Computed values

NbIr7 (space group Fm-3m)
functional: r2SCAN
volume-normalised absorption cross-section of a small spherical particle in water over 400–700 nm: 7.7 μm²/μm³
volume-normalised absorption cross-section of a small spherical particle in water over 700–1350 nm: 2.7 μm²/μm³

Cs2YbP2O7 (space group Cm)
functional: r2SCAN
formation energy relative to the convex hull: 28 meV atom⁻¹
crystal binding energy relative to isolated atoms: 5.17 eV/atom
density: 5.06 g cm⁻³
DFT+SOC formation energy: -2.655 eV/atom

BaCr2K2O8 (space group #166)
functional: r2SCAN
Pugh's ratio B/G: 2.14
P-wave velocity VP: 4.37 km/s
vt: 2.34 km/s
mean sound velocity vm: 2.62 km/s
Debye temp.: 313 K
κ_min: 0.81 W m⁻¹ K⁻¹

V6O7F5 (space group P1)
functional: r2SCAN+U
formation energy relative to the convex hull: 30 meV atom⁻¹
density: 4.41 g cm⁻³

Li6O7Sn2 (space group #2)
functional: r2SCAN shifted to the HSE06 gap
refractive index in the long-wavelength limit: 1.75
optical dielectric constant: 3.07
real refractive index (589 nm): 1.78
Δn(λ → ∞): 0.032
birefringence at a wavelength of 589 nm: 0.035
reciprocal dispersive power: 42

MnNi14Al (space group P4/mmm)
functional: r2SCAN
⟨V_Bader⟩(Mn): 9.9 Å³
⟨V_Bader⟩(Ni): 11.3 Å³
⟨V_Bader⟩(Al): 5.0 Å³

Cs2PSe5 (space group P-1)
functional: r2SCAN+rVV10
valence-band separation Ev1 − Ev2: 0.06 eV

Ca3La2N4 (space group #12)
functional: r2SCAN
C46: 9.9 GPa

Cu2ScSi3 (space group #12)
functional: r2SCAN
average interband ε₂ between 800 and 2500 nm: 35

C4H20MnN4Te2 (space group #15)
functional: r2SCAN+rVV10
bulk elastic modulus: 14 GPa

MnO6PdPt (space group #163)
functional: r2SCAN shifted to the HSE06 gap
theoretical E_onset − Eg: 0.26 eV
lowest photon energy with direct absorption coefficient α_dir ≥ 10 μm⁻¹: 1.49 eV
direct-transition absorption coefficient α(589 nm): 31 per μm
ideal solar cell efficiency η (thickness L = 0.5 μm, direct absorption): 25.6 %

CoTi2Se4 (space group C2/m)
functional: r2SCAN
cobalt 3d occupation number per atom: 7.7
cobalt 3d band centre (filled states only, Fermi level at zero): -2.11 eV
titanium 3d occupation number per atom: 2.8
titanium 3d band centre (filled states only, Fermi level at zero): -2.97 eV
selenium 4p occupation number per atom: 4.6
selenium 4p band centre (filled states only, Fermi level at zero): -4.01 eV